First-principles data

| formula | symmetry | case | theory | shortest Cr–Sb bond length, q = -2 [Å] | off-center distance of the Cr dopant, charge state -2 [Å] |
|---|---|---|---|---|---|
| GaAlSb2 | P-4m2 | Cr on Al's site, an ordered alloy | DFT-HSE06 | 2.67 | 0.01 |